Computed values

Task: estimate the B3LYP-D4/C-PCM result for TS2 (Si–O bond cleavage, SiO2 model cluster SiF3-OSi(OH)3, aqueous F⁻ etchant) (1 further explicit water, etchant at 1 mol/L, associative path; at this point: Si-O forms).
Answer: Si(central)–O(leaving) bond length 1.685 Å, imaginary frequency magnitude 68 cm^-1, Si-O distance (forming bond) 2.784 Å and angle between the forming bond and the leaving-group bond 78 °

Q: What does B3LYP-D4/C-PCM give for the second transition state in the aqueous cleavage of the Si-O bond of Si(OH)2-O in the ring Si(OH)2O(SiH2O)4 (a cluster model of SiO2) by two HF (3 further explicit waters, etchant at 1 mol/L, its parts already together, associative path; at this point: H transfer)?
A: The Si(central)–O(leaving) bond length is 1.857 Å and the imaginary frequency magnitude is 347 cm^-1.

Task: estimate the B3LYP-D4/C-PCM result for the second transition state in the aqueous cleavage of the Si-O bond of Si(NH2)2(OH)-OSiH3 (a cluster model of silicon oxynitride) by HO2⁻ (keeping its O-O bond) (3 further explicit waters, etchant at 1 mol/L, associative path; at this point: H transfer).
Answer: Si(central)–O(leaving) bond length 1.763 Å and imaginary frequency magnitude 655 cm^-1

Task: estimate the B3LYP-D4/C-PCM result for the third transition state in the aqueous cleavage of the Si-O bond of SiF3-OSn(OH)3 (a cluster model of a silicate of Sn) by HF with H3O⁺ (3 further explicit waters, etchant at 1 mol/L, its parts already together, associative path; at this point: Si-O forms).
Answer: Si(central)–O(leaving) bond length 1.732 Å, imaginary frequency magnitude 63 cm^-1, Si-O distance (forming bond) 3.172 Å and angle between the forming bond and the leaving-group bond 69 °

Q: What does B3LYP-D4/C-PCM give for the intermediate in the aqueous cleavage of the Si-O bond of Si(CH2Cl)(CH3)2-OSiH3 (a cluster model of a silylated oxide or low-k film) by HF (3 further explicit waters, etchant at 1 mol/L, associative path; at this point: adduct)?
A: The Si(central)–O(leaving) bond length is 1.795 Å, the interatomic distance between Si and F in the new bond is 1.966 Å and the angle between the newly bound group and the leaving group at the reaction center is 169 °.

Q: What does B3LYP-D4/C-PCM give for aqueous SiF3-OGa(OH)2(H2O) (before any attack on the bond shown by the dash)?
A: The Si(central)–O(leaving) bond length is 1.563 Å.

Task: estimate the B3LYP-D4/C-PCM result for the second transition state in the aqueous cleavage of the Si-O bond of Si-OH at a corner of the cage Si4O6, whose other corners bear H (a cluster model of SiO2) by water (3 further explicit waters, in pure water, associative path; at this point: H transfer).
Answer: Si(central)–O(leaving) bond length 1.673 Å and imaginary frequency magnitude 397 cm^-1

Q: What does B3LYP-D4/C-PCM give for the first intermediate in the aqueous cleavage of the Si-O bond of Si(OH)3-OH by HF (4 further explicit waters, etchant at 1 mol/L, associative path; at this point: adduct)?
A: The Si(central)–O(leaving) bond length is 1.767 Å, the interatomic distance between Si and F in the new bond is 1.745 Å and the angle between the newly bound group and the leaving group at the reaction center is 178 °.

Task: estimate the B3LYP-D4/C-PCM result for TS3 (aqueous Si–O cleavage by HF2⁻, Si(OSiH3)F2-OSiH3 cluster model of SiO2) (4 further explicit waters, etchant at 1 mol/L, associative path; at this point: H transfer).
Answer: Si(central)–O(leaving) bond length 1.857 Å and imaginary frequency magnitude 486 cm^-1

Task: estimate the B3LYP-D4/C-PCM result for transition state 2 of the Si(OH)F2-OSiH3 + OH⁻ reaction in aqueous solution (Si–O scission, cluster model of SiO2) (2 further explicit waters, etchant at 1 mol/L, associative path; at this point: Si-O breaks).
Answer: Si(central)–O(leaving) bond length 2.534 Å and imaginary frequency magnitude 126 cm^-1

Q: What does ωB97X-D3(BJ) give for the gas-phase protolysis Si(OCH3)2(OH)2 + H2O → Si(OCH3)(OH)3 + CH3OH?
A: The bond length r(Si–O) (reactant 1, reacting bond) is 1.63 Å, the Si-O Mayer BO (reacting bond, reactant 1) is 1.20, the atomic charge of Si in the first reactant from Hirshfeld population analysis is 0.56 e, the H–O interatomic distance for the bond undergoing reaction in the second reactant is 0.96 Å and the second-reactant Mayer bond order for the H–O bond that undergoes reaction is 1.00.

Q: What does B3LYP-D4/C-PCM give for the third transition state in the aqueous cleavage of the Si-O bond of SiF3-OAl(OH)3⁻ (a cluster model of a silicate of Al) by HF (3 further explicit waters, etchant at 1 mol/L, associative path; at this point: Si-O forms)?
A: The Si(central)–O(leaving) bond length is 1.721 Å, the imaginary frequency magnitude is 83 cm^-1, the Si-O distance (forming bond) is 3.011 Å and the angle between the forming bond and the leaving-group bond is 72 °.

Task: estimate the B3LYP-D4/C-PCM result for the second transition state in the aqueous cleavage of the Si-O bond of Si(CH2CH2CF3)(OH)2-OSiH3 (a cluster model of a low-k film or a silane's monolayer) by HF with H3O⁺ (3 further explicit waters, etchant at 1 mol/L, its parts already together, associative path; at this point: H transfer).
Answer: Si(central)–O(leaving) bond length 1.836 Å and imaginary frequency magnitude 429 cm^-1

Task: estimate the B3LYP-D4/C-PCM result for the first intermediate in the aqueous cleavage of the Si-O bond of Si(CH3)2F-OSiH3 (a cluster model of a low-k organosilicate) by water (3 further explicit waters, in pure water, associative path; at this point: adduct).
Answer: Si(central)–O(leaving) bond length 1.792 Å

Q: What does B3LYP-D4/C-PCM give for the second intermediate in the aqueous cleavage of the Si-O bond of Si(CH3)F2-OSiH3 (a cluster model of a low-k organosilicate) by H3PO4 (3 further explicit waters, etchant at 1 mol/L, associative path; at this point: adduct)?
A: The Si(central)–O(leaving) bond length is 2.028 Å.

Q: What does B3LYP-D4/C-PCM give for the first transition state in the aqueous cleavage of the Si-O bond of Si(OH)2-O in the ring Si(OH)2O(SiH2O) (a cluster model of strained SiO2) by HO2⁻ (keeping its O-O bond) (3 further explicit waters, etchant at 1 mol/L, associative path; at this point: Si-O forms)?
A: The Si(central)–O(leaving) bond length is 1.697 Å, the imaginary frequency magnitude is 100 cm^-1, the Si-O distance (forming bond) is 2.772 Å and the angle between the forming bond and the leaving-group bond is 73 °.

Q: What does B3LYP-D4/C-PCM give for the second transition state in the aqueous cleavage of the Si-O bond of SiF3-OH by H3PO4 with H3O⁺ (3 further explicit waters, etchant at 1 mol/L, its parts already together, associative path; at this point: H transfer)?
A: The Si(central)–O(leaving) bond length is 1.782 Å and the imaginary frequency magnitude is 500 cm^-1.

Task: estimate the B3LYP-D4/C-PCM result for the first transition state in the aqueous cleavage of the Si-O bond of Si(OH)3-OSi(NH2)3 (a cluster model of silicon oxynitride) by OH⁻ (3 further explicit waters, etchant at 1 mol/L, associative path; at this point: Si-O forms).
Answer: Si(central)–O(leaving) bond length 1.626 Å, imaginary frequency magnitude 218 cm^-1, Si-O distance (forming bond) 2.378 Å and angle between the forming bond and the leaving-group bond 83 °

Task: estimate the B3LYP-D4/C-PCM result for the first transition state in the aqueous cleavage of the Si-O bond of Si(CH3)(OH)2-OSiH3 (a cluster model of a low-k organosilicate) by HF2⁻ (4 further explicit waters, etchant at 1 mol/L, associative path; at this point: Si-F forms).
Answer: Si(central)–O(leaving) bond length 1.682 Å, imaginary frequency magnitude 125 cm^-1, Si-F distance (forming bond) 2.198 Å and angle between the forming bond and the leaving-group bond 172 °

Task: estimate the B3LYP-D4/C-PCM result for intermediate no. 3 in the hydrolytic cleavage of the Si-O linkage of SiF3-OSi(OH)3, a SiO2 cluster model, in water (6 further explicit waters, in pure water, associative path; at this point: adduct).
Answer: Si(central)–O(leaving) bond length 1.916 Å

Task: estimate the B3LYP-D4/C-PCM result for the third transition state in the aqueous cleavage of the Si-O bond of SiF3-OGa(OH)2(H2O) (a cluster model of a silicate of Ga) by HF2⁻ (3 further explicit waters, etchant at 1 mol/L, associative path; at this point: Si-F forms and H transfer).
Answer: Si(central)–O(leaving) bond length 1.722 Å, imaginary frequency magnitude 86 cm^-1, Si-F distance (forming bond) 2.895 Å and angle between the forming bond and the leaving-group bond 75 °

Q: What does B3LYP-D4/C-PCM give for the first intermediate in the aqueous cleavage of the Si-O bond of Si(OH)F2-OSiH3 (a cluster model of SiO2) by H3PO4 (6 further explicit waters, etchant at 1 mol/L, associative path; at this point: adduct)?
A: The Si(central)–O(leaving) bond length is 1.649 Å.

Q: What does B3LYP-D4/C-PCM give for the second transition state in the aqueous cleavage of the Si-O bond of Si(CH3)(OH)2-OSiH3 (a cluster model of a low-k organosilicate) by F⁻ (no further explicit waters, etchant at 1 mol/L, associative path; at this point: Si-O breaks)?
A: The Si(central)–O(leaving) bond length is 2.443 Å and the imaginary frequency magnitude is 140 cm^-1.

Q: What does B3LYP-D4/C-PCM give for the fourth transition state in the aqueous cleavage of the Si-O bond of SiF-O at a corner of the prism Si6O9, on the edge between its two triangles, whose other corners bear H (a cluster model of SiO2) by acid hydrolysis with H3O⁺ (3 further explicit waters, etchant at 1 mol/L, associative path; at this point: Si-O breaks) (remark: a structure keeps a stray imaginary mode)?
A: The Si(central)–O(leaving) bond length is 2.385 Å and the imaginary frequency magnitude is 52 cm^-1.